Calculated properties

DD-RSH-CAM run on rock-salt PbTe in Fm-3m, Te on Pb's site (remark: further charges may be stable) finished: zero-phonon line energy E_ZPL for capture of an electron by the defect with charge +2 = 0.51 eV
DD-RSH-CAM run on YVO4 in I41/amd, interstitial H finished: zero-phonon line (ZPL) for hole capture at q = 0 = 3.57 eV, lower-bound Huang-Rhys factor for capture of a hole by the defect with charge 0 = 16.2, classical hole capture barrier (q = 0) = 0.79 eV, peak emission energy Eem for hole capture at charge 0 (if radiative) = 2.13 eV
r2SCAN with HSE06 band edges run on cubic NbAlBa2O6 in #225, Nb on the Al site (remark: further charges may be stable) finished: zero-phonon line (ZPL) for hole capture at q = +1 = 3.72 eV, relaxation energy for hole capture in charge state +1 = 0.73 eV, ⟨ħω⟩ (h⁺ capture, initial q = +1) = 91 meV, peak emission energy Eem for hole capture at charge +1 (if radiative) = 2.99 eV, PL band width W(300 K) for hole capture by the +1 state = 0.63 eV
r2SCAN with HSE06 band edges run on trigonal PbAs2O6 in #162, Pb vacancy finished: zero-phonon line energy E_ZPL for capture of an electron by the defect with charge -1 = 3.53 eV, Franck-Condon shift dFC for capture of an electron by a center of charge -1 = 1.29 eV, average vibrational quantum for electron capture by a centre of charge -1 = 63 meV, lower bound on the Huang–Rhys factor S for electron capture in charge state -1 = 20.5, classical barrier for electron capture by multiphonon emission at a center of charge -1 = 0.97 eV, PL band maximum ħω_max for radiative capture of a CBM electron in charge state -1 = 2.24 eV